Simulation summary

## Hf4Zr2C3O2 (#5)
LDA results
remark: doubtful: it includes the strain energy of another functional's geometry
mixing energy relative to Zr6C3O2 and Hf6C3O2 in the C2/m structure: -1.183 meV atom⁻¹

## CuCNS (#186), aluminum substitutional on copper, 1 in 18
r2SCAN results
remark: doubtful
energy of substitution: 2.41 eV

## Ta2VO6 (P-31m)
r2SCAN+rVV10 results
maximum local spin moment: 2.569 Bohr magnetons

## BaGdCl5 (C2/c)
HISS results
computed largest gap near E_F: 5.896 eV
computed E_LUMO − E_HOMO: 5.896 eV
maximum local spin moment: 7.001 Bohr magnetons

## scandium iron sulfide (Sc2FeS4) (#141), neutral lithium at an interstitial site, 28-atom cell
PBEsol results
remark: doubtful: a reported test of magnetic order or of stability may not show what is said of it
maximum displacement of a host atom from its unrelaxed position: 2.021 Å

## K2Na2SSe (#99), iodine substitutional on sulfur, 1 in 4
r2SCAN results
computed largest gap near E_F: 2.517 eV
computed E_LUMO − E_HOMO: 0.000 eV

## MgZn5S5Se (R3m), As substituting for S (site 4 of 5), 1 in 20
r2SCAN results
remark: doubtful: the moment doesn't fit the electron count, so bands are partly filled on this k-mesh
net spin magnetic moment per cell: 0.778 Bohr magnetons
maximum local spin moment: 0.316 Bohr magnetons

## yttrium nickel germanide (YNiGe2) (#63), (100)-oriented surface, 4.0 Å film
r2SCAN results
electronic DOS in a window of about ±0.2 eV centered on the Fermi energy: 0.684 states/eV per atom

## BaZnSn2 (Cmcm), (001) surface, 7.1 Å film
r2SCAN results
surface energy σ: 0.62 J/m²

## AlSbO4 (#12)
MACE-MPA-0+D3(BJ) (machine-learned potential) results
V/N: 11.9 Å³ per atom

## Ti-Au-Al compound TiAu2Al, (110)-oriented film, about 9 Å thick, with In for the outermost Al
PBEsol results
magnetization M: 0.17 μ_B/atom

## Ti4RhPd (P4/mmm), (101) surface, 11.6 Å film
HSE12s results
work function φ: 3.23 eV

## InGaNAs (R3m), (11-20) surface, 5.6 Å film
HISS results
computed direct band gap: 1.445 eV

## hafnium indium nitride (Hf6InN) (#148)
r2SCAN+SOC results
computed bandgap: 0.00 eV

## Mn-Fe-Co compound Mn2Fe2Co (#69)
PBEsol results
V/N: 10.7 Å³ per atom

## HgZn4STe4(11-20) surface (#160), 8.5 Å film
HSE06 results
computed direct band gap: 2.220 eV

## NaCrSe2 (R3m), As substituting for Se (site 2 of 2), 1 in 14
TASK results
net spin magnetic moment per cell: 20 Bohr magnetons
maximum local spin moment: 3.486 Bohr magnetons

## Ge6TeSe5 (#8), neutral helium at an interstitial site, 36-atom cell, from the pure elements
PBEsol results
defect formation energy: 1.15 eV

## Ti-Co-Pd compound Ti2CoPd (#123), (110)-oriented surface, 5.9 Å film
r2SCAN+rVV10 results
remark: doubtful
computed bandgap: 0.00 eV

## TiPd3 (I4/mmm)
HSE06 results
electronic DOS in a window of about ±0.4 eV centered on the Fermi energy: 0.349 states/eV per atom

## MoO2Cl2 (#9), free-standing 2D crystal, 1 layer
HISS results
remark: doubtful
direction-averaged hole mass m_h (harmonic mean): 1.879 m0

## FePd4 (I4/m), (110) surface, 8.6 Å film
optPBE-vdW results
computed bandgap: 0.00 eV

## Zn5SeTe4 (Cm)
HSE06 results
computed direct band gap: 2.116 eV

## oP10-FeB4, chromium substitutional on iron, 1 in 8
LDA results
electronic DOS in a window of about ±0.4 eV centered on the Fermi energy: 0.355 states/eV per atom

## Na2CdSTe(11-20) surface (#156), 4.6 Å film
MS-PBEl results
valence band maximum below the vacuum level: 4.45 eV

## Mn5FeCo6 (Cmmm), neutral Mn vacancy (site 1 of 3), 36-atom cell
r2SCAN results
mean outward NN displacement Δr around the defect: -0.131 Å
maximum displacement of a host atom from its unrelaxed position: 0.141 Å

## InAlPSb(010) surface (#9), 8.5 Å film
GW (G0W0@r2SCAN) results
computed direct band gap: 2.390 eV

## strontium magnesium germanide (SrMg6Ge2) (#123), gallium substitutional on germanium, 1 in 8
HSE12s results
electronic DOS in a window of about ±0.4 eV centered on the Fermi energy: 0.296 states/eV per atom

## LaNiSnSi (Cmcm)
MACE-MPA-0 (machine-learned potential) results
V/N: 21.2 Å³ per atom

## Ca-Y compound CaY8 (#139)
HSEsol results
electronic DOS in a window of about ±0.4 eV centered on the Fermi energy: 1.451 states/eV per atom

## TiNbO4 (I41md), (110) surface, 9.4 Å film
HISS results
remark: doubtful: this k-mesh is coarse for a metal
valence band maximum below the vacuum level: 5.40 eV

## La-Rh-Sn compound LaRhSn2 (#63)
SevenNet-l3i5 (machine-learned potential) results
E_form: -0.77 eV/atom